Be<sub>4</sub>RbAs<sub>2</sub>P [C2/m, No. 12] | WC (remark: doubtful: it includes the strain energy of another functional's geometry) | energy of mixing from RbBe4P3 and RbBe4As3 in the R-3m structure: 7.179 meV/atom